Si_2Ge≡Ge• dangling bond with added F, near the SiO2/relaxed Si0.5Ge0.5(001) interface, at a depth of 0.6 Å in the Si0.5Ge0.5 from interface 2 / r2SCAN meta-GGA (remark: one site in one model; shallow levels aren't counted; a lower structure may be missing) / stable charge state q for EF anywhere in the Si0.5Ge0.5 band gap 0.00 e
a Si dangling bond (backed by one Ge, one O and one Si) with As in place of the Si near the interface of HfO2/SiO2 on Si0.5Ge0.5(001) strained to Si, 0.6 Å into the Si0.5Ge0.5 from interface 1, the upper (001) face of Si0.5Ge0.5 against SiO2 / r2SCAN meta-GGA (remark: one site in one model; shallow levels aren't counted) / stable charge state q for EF anywhere in the Si0.5Ge0.5 band gap 0.00 e